Calculated properties

compound  case  theory  remark  result
Si(111), with one CH3 on each top Si atom  band of the antisymmetric deformation of CH3 bonded to Si (18 modes per cell), 1.2 nm² cell  DFT (PBEsol)  not checked against measurements  IR intensity per cell with the field normal to the surface 0.2 km/mol
(101) surface of α-cristobalite SiO2 with 4.9 Q³ silanols/nm²  band of the bend of OH bonded to Ru and Si (one mode per cell) at the reacting site after the step O-H* + Ru(EtCp)(dmpd) → O-Ru(EtCp)* + Hdmpd (dmpd = 2,4-dimethylpentadienyl), 1.6 nm² per periodic cell  DFT (PBEsol)  not checked against measurements; the product may have lower forms; rough, from few k-points  IR band intensity per simulation cell (sum over both field directions parallel to the surface) 380 km/mol